{"compound": "LaOSe", "space_group": "Cmce", "system": "temperature: 900, bands: hse06, carriers: electrons, doping: 19", "method": "r²SCAN's bands fitted to HSE06's (with spin-orbit coupling)", "band gap of the bands used, in HSE06 with spin-orbit coupling [eV]": 1.38}
{"compound": "CuAuAs2Te2", "space_group": "Cc", "system": "temperature: 600, bands: hse06, carriers: electrons, doping: 19", "method": "r²SCAN's bands fitted to HSE06's (with spin-orbit coupling)", "band gap of the bands used, in HSE06 with spin-orbit coupling [eV]": 0.67}
{"compound": "kesterite SnCdAg2Se4", "system": "temperature: 300, bands: hse06, carriers: holes, doping: 19", "method": "r²SCAN's bands fitted to HSE06's (with spin-orbit coupling)", "band gap of the bands used, in HSE06 with spin-orbit coupling [eV]": 0.83}
{"compound": "half-Heusler PbPdZr", "space_group": "No. 216", "system": "temperature: 900, bands: hse06, carriers: electrons, doping: 19", "method": "r²SCAN's bands fitted to HSE06's (with spin-orbit coupling)", "band gap of the bands used, in HSE06 with spin-orbit coupling [eV]": 0.48}
{"compound": "InCsSb4", "space_group": "No. 62", "system": "temperature: 600, bands: hse06, carriers: electrons, doping: 19", "method": "r²SCAN's bands fitted to HSE06's (with spin-orbit coupling)", "band gap of the bands used, in HSE06 with spin-orbit coupling [eV]": 0.62}
{"compound": "Mg4Sb2Te", "space_group": "No. 166", "system": "temperature: 300, bands: hse06, carriers: electrons, doping: 19", "method": "r²SCAN's bands fitted to HSE06's (with spin-orbit coupling)", "band gap of the bands used, in HSE06 with spin-orbit coupling [eV]": 0.53}
{"compound": "BeHg2Te3", "space_group": "No. 9", "system": "temperature: 900, bands: hse06, carriers: electrons, doping: 19", "method": "r²SCAN's bands fitted to HSE06's (with spin-orbit coupling)", "band gap of the bands used, in HSE06 with spin-orbit coupling [eV]": 0.89}
{"compound": "Bi2Sn2Ca7", "space_group": "No. 166", "system": "temperature: 900, bands: hse06, carriers: holes, doping: 19", "method": "r²SCAN's bands fitted to HSE06's (with spin-orbit coupling)", "band gap of the bands used, in HSE06 with spin-orbit coupling [eV]": 0.93}